| crystal | symmetry | system | functional | remark | result |
|---|---|---|---|---|---|
| Mg2NiAl3 | P63/mmc | Ca substituting for Mg, 25% Ca | DFT (LDA) | - | density of states within about 0.4 eV of the Fermi level 0.371 states/eV per atom |
| W₃NbSe₅Te₃ | P3m1, no. 156 | Liᵢ⁰ defect, 36 atoms per supercell | v2-sregTM | - | density of states within about 0.4 eV of the Fermi level 0.329 states/eV per atom |
| Al₅Ni₂PtCo₂ | P4mm, no. 99 | v_Al⁰ defect (next to 4 Co and 4 Ni), 40 atoms per supercell | HISS | - | density of states within about 0.4 eV of the Fermi level 0.227 states/eV per atom |
| La₈AsTe₄S₃ | R-3m, no. 166 | Asᵢ⁰ defect, 32 atoms per supercell | DFT-PBEsol | - | density of states within about 0.4 eV of the Fermi level 0.480 states/eV per atom |
| Cu₂GeTe₃ | Cm, no. 8 | Pt_Cu defect, 1 of 10 replaced | HISS | - | density of states within about 0.4 eV of the Fermi level 0.175 states/eV per atom |
| GaBaGe | P6₃/mmc, no. 194 | - | M11-L | - | density of states within about 0.4 eV of the Fermi level 0.466 states/eV per atom |
| Ti₂C | I4₁/amd, no. 141 | Ru_Ti defect, 1 of 16 replaced | MVS | - | density of states within about 0.4 eV of the Fermi level 0.602 states/eV per atom |
| Ga₆NiFe | Pmn2₁, no. 31 | - | DFT (LDA) | - | density of states within about 0.4 eV of the Fermi level 0.347 states/eV per atom |
| TiHf₂Te₆ | R-3, no. 148 | Hf_Ti⁰ defect, 36 atoms per supercell | HSE06+D3(BJ) | - | density of states within about 0.4 eV of the Fermi level 0.207 states/eV per atom |
| IrWO₆ | Fm-3m, no. 225 | - | BEEF-vdW | - | density of states within about 0.4 eV of the Fermi level 0.528 states/eV per atom |
| VNbTi₂Si₄ | Pmmm, no. 47 | - | LAK | - | density of states within about 0.4 eV of the Fermi level 0.499 states/eV per atom |
| W₄TaN₅ | P-6m2, no. 187 | - | vdW-DF3-opt1 | - | density of states within about 0.4 eV of the Fermi level 0.450 states/eV per atom |
| ZnAuTi₄C₂ | P-6m2, no. 187 | Sn_Zn defect, 1 of 4 replaced | DFT-HSE06 | - | density of states within about 0.4 eV of the Fermi level 0.444 states/eV per atom |
| VLaN₂ | P3₁, no. 144 | - | HSE12s | - | density of states within about 0.4 eV of the Fermi level 0.463 states/eV per atom |
| Pt3Ni5 | Cmmm | neutral O interstitial, 32-atom cell | DFT-r2SCAN | - | density of states within about 0.4 eV of the Fermi level 0.986 states/eV per atom; spin polarisation near the Fermi level -61.63 %; largest spin moment on one atom 1.052 μB |
| AgV₄Te₈ | F-43m, no. 216 | - | DFT-r2SCAN | - | density of states within about 0.4 eV of the Fermi level 0.486 states/eV per atom; spin polarisation near the Fermi level 35.06 %; largest spin moment on one atom 1.935 μB |
| Mg4ScRh5 | P4/mmm | - | DFT-PBEsol | - | density of states within about 0.4 eV of the Fermi level 0.588 states/eV per atom |
| SnGaRu₂Sc₄ | R-3m, no. 166 | v_Sc⁰ defect (next to 1 Ga, 4 Ru, 6 Sc and 3 Sn), 32 atoms per supercell | DFT-r2SCAN | - | density of states within about 0.4 eV of the Fermi level 0.509 states/eV per atom |
| Ti2RhNiSb2 | R3m | P substituting for Sb (next to 3 Ni, 1 Rh and 6 Ti), 1 in 8 | DFT-r2SCAN | doubtful: the cells may be in different spin or electronic states, so their differences needn't come from the stated change | density of states within about 0.4 eV of the Fermi level 0.658 states/eV per atom |
| TiHfN | P3m1, no. 156 | v_Hf⁰ defect, 27 atoms per supercell | SG4 | - | density of states within about 0.4 eV of the Fermi level 0.773 states/eV per atom |
| RhIrCa₂Ge₄ | Amm2, no. 38 | - | DFT-HSE06 | - | density of states within about 0.4 eV of the Fermi level 0.339 states/eV per atom |
| ZnCuAgY₃Mg₃ | P-6, no. 174 | - | HISS | - | density of states within about 0.4 eV of the Fermi level 0.641 states/eV per atom |
| RuCu3Zn4 | P4/mmm | - | OFR2 | - | density of states within about 0.4 eV of the Fermi level 0.371 states/eV per atom |
| As₉Se₄S₂ | P-1, no. 2 | - | rev-vdW-DF2 | doubtful: the cells may differ in a second way, such as a distortion that only some of them made, so their differences needn't come from the stated change | density of states within about 0.4 eV of the Fermi level 0.407 states/eV per atom; energy of mixing from As3Se2 and As3S2 in the R-3m structure 0.573 meV/atom |